gas-phase reaction HfEtCl3 → HfHCl3 + C2H4 by CCSD(T)//PBE0-D3(BJ) (remark: not checked against measurements; the saddle lies below the separated products) => one-step enthalpic barrier at 298 K 129.8 kJ/mol
titanium disilicide (Fddd, No. 70), aluminum atom occupying a titanium lattice site (AlTi), rich limits from the elemental reference phases or the onset of spontaneous vacancy formation, neglecting secondary compound phases by RPBE on r²SCAN geometries (remark: not checked against measurements) => solution energy of Al under Ti-rich conditions, relative to bulk Al 2.93 eV, solution energy of Al under Si-rich conditions, relative to bulk Al 1.38 eV
polar orthorhombic (Pca21) HfO2 with Sc on 6.25% of the cation sites and compensating vacancies on 1.56% of the O sites, (001) film at +2% biaxial strain, one quasi-random Hf30Sc2O63 cell by r²SCAN+rVV10 (remark: not checked against measurements) => calculated band gap (counting any defect levels) 3.90 eV
free-standing (100) slab of polar orthorhombic (Pca21) HfO2 with 8 cation layers, polar c axis, coverage of 2 H2O per 25 Å² on each face by HSE06 on r²SCAN+rVV10 geometries (remark: this method missed its lab check; sensitive to the arrangement of H; the k-mesh can miss a band edge) => mean bulk-based ionization potential (IP) of the top and bottom surfaces 6.98 eV
gaseous ZnMe(CF3), name: methyl(trifluoromethyl)zinc by PBE0-D3(BJ)//ωB97X-D3(BJ) (remark: not checked against measurements) => IE_ad 9.48 eV, adiabatic electron affinity (AEA) 0.17 eV, anion VDE 1.16 eV
SiHCl3 adsorbed on Mo(321) by optB88-vdW//rev-vdW-DF2 (remark: the same calculation in rev-vdW-DF2 missed its lab check on binding energies; some starts fell apart, so it may be short-lived) => adsorption free energy in the harmonic approximation at 200 °C and 10 Pa 0.27 eV, adsorption free energy in the harmonic approximation at 300 °C and 10 Pa 0.51 eV, adsorption free energy in the harmonic approximation at 400 °C and 10 Pa 0.74 eV
a-InGaZnO4 at a low density of 4.75 g/cm³, O atom (bonded to 1 In, 1 Ga and 1 Zn; 3.18 Å from the defect) at interstitial H (charge +1; as a hydroxyl; nearest metals Ga at 2.4 Å, In at 2.7 Å, Ga at 3.3 Å, Zn at 3.5 Å and Ga at 3.7 Å) by HSE06 on r²SCAN geometries (remark: such values missed their lab check; a learned potential made the glass; the sign means little, as η is near 1) => C_Q (e²qQ/h) of ¹⁷O -5.57 MHz
one H2 molecule on free-standing graphene with a single C vacancy, at the equilibrium physisorption geometry by rev-vdW-DF2 on r²SCAN+rVV10 geometries (remark: the molecule can also react with the sheet) => total spin moment M_s 1.86 Bohr magnetons
the reaction CH2NH* → CH2N* + H* on Si-terminated hexagonal MoSi2(10-11) by harmonic transition-state theory on rev-vdW-DF2 (remark: this method missed its lab check on barriers) => log₁₀ of the forward rate constant k_f (s⁻¹) at 200 °C 2.5, log₁₀ of the forward rate constant k_f (s⁻¹) at 300 °C 4.5, log₁₀ of the forward rate constant k_f (s⁻¹) at 400 °C 6.0, 300 °C reverse rate constant per site at unit coverages, log10(k/s⁻¹) 4.7, log10 of the reactive uptake coefficient per gas-surface collision at T = 300 °C 0.0
glassy Ga2O3, O atom (bonded to 3 Ga; 2.68 Å from the defect) at interstitial H (charge -1; as a hydroxyl; nearest metals Ga at 2.5 Å, Ga at 2.5 Å, Ga at 2.6 Å, Ga at 2.7 Å and Ga at 2.7 Å) by LAK on r²SCAN geometries (remark: such values missed their lab check; a learned potential made the glass; metals trap two of the electrons, and in HSE06 such forms are almost never as stable as charge +1; includes a lasting rearrangement of the glass) => C_Q (e²qQ/h) of ¹⁷O 5.22 MHz
conversion of adsorbed C2H2 and adsorbed oxygen into adsorbed CHC and adsorbed OH on Rh(111) by rev-vdW-DF2 (remark: this method missed its lab check) => activation barrier from reactants adsorbed at infinite separation 1.75 eV
reaction Ru(cyclo[C(CHCH3)CHCHCHCH])(dmpd)* → Ru(dmpd)* + cyclo[C(CHCH3)CHCHCHCH]* on Ru(0001), dmpd: 2,4-dimethylpentadienyl by RPBE//rev-vdW-DF2 (remark: this method puts whole depositions too far uphill) => reaction energy E_rxn, non-interacting separate adsorbates -0.68 eV
cobalt (Fm-3m, No. 225), C bound to a monovacancy, spin-polarized, FM order by RPBE (remark: not checked against measurements) => log10 of the vacancy-to-host-atom ratio at which half of the carbon is trapped at 100 °C -2.8, log10 of the vacancy-to-host-atom ratio at which half of the carbon is trapped at 400 °C -1.9, log10 of the vacancy-to-host-atom ratio at which half of the carbon is trapped at 800 °C -1.6
an isolated pair of neutral Ni and In atoms, lowest electronic state found, relative to the separate atoms by scalar-relativistic LDA (remark: not checked against measurements) => pair interaction energy at an interatomic distance of 2.2 Å -2.864 eV
monoclinic zirconium dioxide, mercury atom occupying a zirconium lattice site (HgZr), total spin moment of 1 μB in the -1 charge state and 0 μB in the -2 charge state by HSE06 + one-dimensional multiphonon theory (remark: one charge is never the lowest (negative U); the host also self-traps holes; from an extrapolated curve; other routes probably dominate; near or past the s-wave limit, so it only shows fast capture; depends on where the coupling is taken; such values missed their lab check badly, and real capture can be far faster) => direct MPE hole capture cross section at 300 K (initial charge -2) 8.9e-15 cm², direct MPE hole capture cross section at 150 K (initial charge -2) 1.1e-14 cm², direct MPE hole capture cross section at 450 K (initial charge -2) 9.5e-15 cm², nonradiative hole capture coefficient at 300 K, direct multiphonon emission, for a centre initially in charge state -2 5.7e-08 cm³/s, activation energy of the hole capture cross section near 300 K for charge state -2 0.00 eV
4H-SiC(0001):H (1 H per top Si), etch step (*C)3SiH + I(g) → (*C)3Si• + HI(g) (I• taking H), simulation cell of 0.98 nm² by HSE06-D3(BJ)//r²SCAN+rVV10 with a ωB97M-V cluster correction (remark: r2SCAN+rVV10 missed its lab check on barriers; no saddle was found; on the hexagonally stacked one of this polytype's two terraces; semilocal DFT tends to lower or remove radicals' barriers) => ΔE‡ relative to the adsorbed reactants 1.13 eV